Calculated properties

[optB88-vdW on rev-vdW-DF2 geometries] bare Ir(111) surface, ordered monolayer of the amine C18H39N (R-NH2 → RNH2*, R = octadecyl), 4.49 molecules per nm², 2 per cell (remark: not checked against measurements; noisy by about 0.05 eV): work function of the uncoated surface = 5.77 eV
[rev-vdW-DF2] bare Al(111) surface, ordered monolayer of the sulfonic acid C12H26O3S (R-SO3H → RSO3* + ½ H2, R = dodecyl), 4.15 molecules per nm², 2 per cell (remark: not checked against measurements): work function of the uncoated surface = 4.23 eV